Calculated properties

Calculations on intermetallic RuPt8 [#162] with r2SCAN meta-GGA yield a bulk modulus K of 256 GPa.

With r2SCAN+U, we obtain for the nickel manganese titanium oxide NiMn2TiO6 [#146] a bulk modulus K of 199 GPa.

With r2SCAN meta-GGA, we obtain for intermetallic TaFeOsAl [#216] a bulk modulus K of 260 GPa.

Calculations on the yttrium nitride Y6N5 [#12] with r2SCAN meta-GGA yield a bulk modulus K of 138 GPa.

Calculations on the zirconium telluride Zr3Te2 [#139] with r2SCAN meta-GGA yield a bulk modulus K of 41 GPa.

Calculations on the cesium zirconium tin telluride Cs2ZrSnTe4 [#13] with r2SCAN+rVV10 yield a bulk modulus K of 30 GPa.

Calculations on intermetallic Y3HfZn10 [#71] with r2SCAN meta-GGA yield a bulk modulus K of 86 GPa.

With r2SCAN meta-GGA, we obtain for the cerium manganese silicide CeMnSi [#129] a bulk modulus K of 62 GPa.